{"formula": "amorphous In-Zn oxide (In:Zn = 2:1)", "case": "In atom (with a share of the trapped electrons; neighbours O at 2.13, 2.15 and 2.24 Å; nearest metal Zn at 3.20 Å; 1.56 Å from the defect) at an O vacancy (charge 0; the missing O was bonded to 3 In; nearest metals In at 1.6 Å, In at 2.0 Å, In at 2.4 Å, Zn at 3.1 Å and In at 3.5 Å)", "xc": "r2SCAN", "remark": "such values missed their lab check, which had only other elements; a learned potential made the glass", "quadrupole coupling C_Q of ¹¹⁵In [MHz]": 301, "field-gradient asymmetry η": 0.35}
{"formula": "amorphous In-Ga oxide (In:Ga = 3:1)", "case": "In atom (bonded to 5 O; 3.60 Å from the defect) at an O vacancy (charge +2; the missing O was bonded to 3 In and 1 Ga; nearest metals In at 2.1 Å, In at 2.2 Å, In at 2.6 Å, Ga at 2.6 Å and In at 3.6 Å)", "xc": "HSE06 on r2SCAN geometries", "remark": "such values missed their lab check, which had only other elements; a learned potential made the glass", "quadrupole coupling C_Q of ¹¹⁵In [MHz]": 243}
{"formula": "amorphous ternary oxide containing indium and gallium in a mole ratio of 2 to 1", "case": "In atom (bonded to 6 O; 3.99 Å from the defect) at interstitial H (charge +1; as a hydroxyl; nearest metals In at 2.3 Å, In at 2.5 Å, In at 2.8 Å, In at 2.8 Å and In at 2.8 Å)", "xc": "LAK on r2SCAN geometries", "remark": "such values missed their lab check, which had only other elements; a learned potential made the glass", "quadrupole coupling C_Q of ¹¹⁵In [MHz]": 187}
{"formula": "amorphous mixed oxide of indium, gallium and zinc in the atomic proportions 3:1:1", "case": "In atom (bonded to 5 O; 3.82 Å from the defect) at interstitial H (charge -1; as H on metal; nearest metals Zn at 1.6 Å, In at 2.3 Å, In at 2.6 Å, Zn at 3.7 Å and Ga at 3.7 Å)", "xc": "r2SCAN", "remark": "such values missed their lab check, which had only other elements; a learned potential made the glass; usually not the lowest form at this charge; includes a lasting rearrangement of the glass", "quadrupole coupling C_Q of ¹¹⁵In [MHz]": -198, "field-gradient asymmetry η": 0.64}